Simulation summary

| Compound | Symmetry | System | Method | Remark | Result |
|---|---|---|---|---|---|
| HfSiO4 (hafnium(IV) silicate) | I41/amd | Al_{Si}-V_{O} complex, charge 0, spin 1/2, about Cs symmetry, nucleus: O with 1 Al at 1.72 Å and 2 Hf at 2.11 to 2.13 Å, 1.72 Å from the atom with the most spin | r²SCAN on HSE06 geometries | in a test radical the isotropic part was over 25% off the all-electron value | ¹⁷O Fermi contact term -38.0 MHz; anisotropic part b of the ¹⁷O hyperfine interaction (A∥ = a_iso + 2b) -8.46 MHz |
| beta-gallium sesquioxide | - | Mn_{Ga}, charge -1, spin 5/2, on the Ga site with 6 O at a mean 2.00 Å, about Cs symmetry, nucleus: Ga with 4 O at 1.80 to 1.87 Å, 3.27 Å from the atom with the most spin, mean of 2 alike | DD-PBE0 on HSE06 geometries | the isotropic part lacks core polarization | isotropic hf interaction constant a of ⁶⁹Ga 5.56 MHz; b(⁶⁹Ga) (axial hf term, A∥ = a + 2b) 0.47 MHz |